{"formula": "Cu2Co3O5", "sg": "Pc", "xc": "r²SCAN+U", "bulk modulus [GPa]": 172}
{"formula": "TaNbOs8", "sg": "Amm2", "xc": "DFT (r2SCAN)", "bulk modulus [GPa]": 350}
{"formula": "tetragonal Cu3MgGe2O8", "sg": "No. 96", "xc": "r²SCAN+U", "bulk modulus [GPa]": 155}
{"formula": "orthorhombic ZnSnN2", "sg": "Pna21", "xc": "r²SCAN+rVV10", "bulk modulus [GPa]": 155}
{"formula": "monoclinic CrGeO3(OH)", "sg": "No. 9", "xc": "DFT (r2SCAN)", "bulk modulus [GPa]": 200}
{"formula": "cubic ordered Zr0.5Ti0.5Zn2", "sg": "No. 216", "xc": "DFT (r2SCAN)", "bulk modulus [GPa]": 116}
{"formula": "cubic VCo8Al7", "sg": "No. 221", "xc": "DFT (r2SCAN)", "bulk modulus [GPa]": 182}
{"formula": "rhombohedral Co8AlSi4", "sg": "No. 166", "xc": "DFT (r2SCAN)", "bulk modulus [GPa]": 221}
{"formula": "TiMnCo4Ge2", "sg": "R-3m", "xc": "DFT (r2SCAN)", "bulk modulus [GPa]": 204}
{"formula": "rhombohedral Mn6MoO12", "sg": "No. 148", "xc": "DFT (r2SCAN)", "bulk modulus [GPa]": 174}
{"formula": "trigonal LiMnRh4Al6", "sg": "No. 164", "xc": "DFT (r2SCAN)", "bulk modulus [GPa]": 157}
{"formula": "TaCo3", "sg": "P63/mmc", "xc": "DFT (r2SCAN)", "bulk modulus [GPa]": 213}